First-principles data

trigonal cadmium metaarsenate (space group P-31m), (11-20) face, 7.3 Å thin film by PET-MAD-S 1.6 (machine-learned potential) → surface formation energy 1.20 J m-2
bcc iron (space group Im-3m), (110) face, 11.8 Å thin film by PBE (remark: doubtful: it includes the strain energy of another functional's geometry) → surface formation energy 2.46 J m-2 [measured: Fe (Im-3m): mean surface energy 2.1 J/m² (generally measured just below the melting point)]